Simulation summary

amorphous SiO₂ surface bearing 4.1 OH groups per nm², reaction O-H* + Ru(tmm)(CO)3 → O-Ru(CO)3(tmm·H)* (Ru(tmm)(CO)3 = tricarbonyl(trimethylenemethane)ruthenium) at a full inhibitor layer of HCOOH (bound by HCOOH + OH* → CHO2* + H2O; 4.1 per nm²), less one molecule per cell,, 1.45 nm² cell, gas at 10 Pa; transition-state theory on rev-vdW-DF2//r2SCAN+rVV10 (remark: not checked against measurements; one patch of a glass that a learned potential made; the product can fall back, so it assumes a further step that takes 1 s; the slab has a lower form; with estimated vibrations); log10 of the net turnover frequency in s⁻¹ at 150 °C, neglecting competing reactions -16.2; log10 of the net turnover frequency in s⁻¹ at 250 °C, neglecting competing reactions -15.9; log10 of the net turnover frequency in s⁻¹ at 350 °C, neglecting competing reactions -15.6
H_i in amorphous InGaZnO₄ generated with a cooling rate of 270 K/ps, mean over 5 sites with 1 In + 2 Zn around the hydroxyl's O, Fermi level at the conduction band minimum, against ½H2; HSE06 (remark: a learned potential made the glass; not checked against measurements); charged-state formation energy (q = +1) -0.82 eV